DFT results

Crystal  System  Functional  Remark  Bond-stretching force constant k between C and its nearest P neighbor [eV/Å²]  Bond-stretching force constant k between C and its nearest In neighbor [eV/Å²]  C–In stretching force constant for the 2nd nearest In atom [eV/Å²]
indium monophosphide  C at an interstitial site (Cᵢ), charge q = 0, 2S = 2  HSE06 hybrid DFT  rough, as an atom is too loosely held to be harmonic  26.1  9.1  7.8